First-principles data

We ran DD-r2SCAN on a Sc dopant on an In site (ScIn) in cubic In2O3 (In site with 6 O ligands, mean bond length 2.19 Å, net spin moment 1 μB when the charge is +1 and 0 μB when it is 0) (remark: the host itself traps this carrier about as well) and found that its (+1/0) thermodynamic transition level above the valence band edge is 0.68 eV and its (+1/0) thermodynamic transition level below the conduction band edge is 2.84 eV.
When a Si dangling bond (backed by two Ge and one Si) near the interface of HfO2/SiO2 on Si0.75Ge0.25(001) strained to Si (0.6 Å into the Si0.75Ge0.25 from interface 4, the lower (001) face of Si0.75Ge0.25 against SiO2, total charge 0, reaction: Si-H → bare Si + H on a nearby anion) is calculated with RPBE + transition-state theory with a kT/h prefactor (remark: one path at one site in one model; the products have a lower arrangement; the same calculation in HSE06 missed its lab check), the log10 of the reverse-reaction rate per second with zero-point vibrational energy correction, 125 °C is 8.6 and the log10 of the reverse-reaction rate per second with zero-point vibrational energy correction, 400 °C is 10.6.
We ran r²SCAN on an In dopant on a Sn site (InSn) in rutile SnO2 and found that its N_unpaired (q = 0) is 1 and its N_unpaired (q = -1) is 0.0.
We ran harmonic transition-state theory on RPBE//rev-vdW-DF2 on NH3_ads → NH2_ads + H_ads on silicon-terminated NbSi2(10-12) and found that its log10(kf/s⁻¹) at 200 °C is 1.9, its log10(kf/s⁻¹) at 300 °C is 3.8, its log10(kf/s⁻¹) at 400 °C is 5.1, its log10 of the backward rate constant in site⁻¹ s⁻¹ at 300 °C and unit coverages is -2.3 and its log10 of the probability of reaction per surface impingement from the gas at 300 °C is -8.8.